First-principles data

Formula	Space group	System	Theory	Remark	Result
Pt substituting for one Al atom at a depth of 2.1 Å in Al/Co-terminated CoAl(110)	-	-	rev-vdW-DF2	this method missed its lab check on pure metals; reference state: run without spin, though it may be magnetic	impurity segregation energy, E(this site) − E(same site type 4.1 Å deep) -0.19 eV
ZnO (zinc monoxide)	No. 186	interstitial copper at a prismatic stacking fault lying in the (11-20) plane, with a shift of 1/2[1-101], charge +1	DFT-r2SCAN	not checked against measurements	E_seg at the most favorable fault site, negative for attraction to the fault -1.526 eV
Sb filling a single Rh vacancy 0.5 Å beneath the MnP-type RhSi(011) surface with Si termination	-	axes b < a < c, Sb relaxes off the site	BEEF-vdW on rescaled rev-vdW-DF2 geometries	the same calculation in rev-vdW-DF2 missed its lab check on pure metals; metastable, as the impurity lies lower away from the site; reference state: a whole plane shifted sideways, so it may depend on the slab's size; reference state: metastable, as a structure with a displaced host atom lies lower	impurity segregation energy, E(this site) − E(same site type 3.3 Å deep) -2.05 eV
CdTe (cadmium(II) telluride)	No. 216	phosphorus on a tellurium site at a coherent twin boundary (CTB) on (111), a rotation twin, charge -1	DFT-r2SCAN	not checked against measurements	dopant segregation energy at the site closest to the fault plane, taken from the side of the polar fault with the lower dopant energy, negative values meaning segregation is favored 0.019 eV; dopant segregation energy at the most favorable site near the fault, taken from the side of the polar fault with the lower dopant energy, negative values meaning segregation is favored 0.008 eV
Cu in place of one Mo atom 2.5 Å below the Mo(111) surface	-	-	rev-vdW-DF2	this method missed its lab check on pure metals; reference state: run without spin, though it may be magnetic	impurity segregation energy, E(this site) − E(same site type 5.2 Å deep) -0.01 eV
RuAl (ruthenium monoaluminide)	No. 221	palladium on a ruthenium site at an antiphase domain boundary lying on (112), with a shift of 1/2[11-1], after sliding sideways from the ideal structure	RPBE on r2SCAN geometries	not checked against measurements	E_seg at the site nearest the fault plane, negative for binding 0.752 eV; minimum segregation energy among sites near the fault, negative if attractive 0.314 eV
Si (elemental silicon)	No. 227	In_Si at the (111) intrinsic stacking fault, charge 0, with its carrier, as in a heavily doped crystal	HSE06 on r2SCAN geometries (VASP)	not checked against measurements; the cell has little or no gap	E_seg at the site nearest the fault plane, negative for binding -0.197 eV
GaSb	F-43m	Sc on Ga's site at the intrinsic stacking fault on (111), charge 0	DFT-r2SCAN	not checked against measurements	E_seg at the site nearest the fault plane, negative for binding -0.121 eV; Δγ per 1% of sites (dilute random solution estimate) -1.8 mJ/m²